Simulation summary

According to a mean-field microkinetic model on RPBE//rev-vdW-DF2 (worse than guessing on published processes), thermal ALD of Mo on Mo(110) from Mo((CH3)3CN)2Cl2, then SiH(CH3)3 (doses: 10 Pa for 2 s then 100 Pa for 10 s, with 5 s purges) (remark: this model missed its lab check; the model has no sink for the precursor's carbon, so any that stays limits growth; saturation is unsure, as dense layers rebuild the surface; no growth of Mo, with solid C favoured; that may be false, as this functional puts deposition too far uphill) has a net Mo deposition per ALD cycle at 100 °C of 0.00 atoms/nm², a net Mo deposition per ALD cycle at 200 °C of 0.00 atoms/nm² and a net Mo deposition per ALD cycle at 300 °C of 0.00 atoms/nm².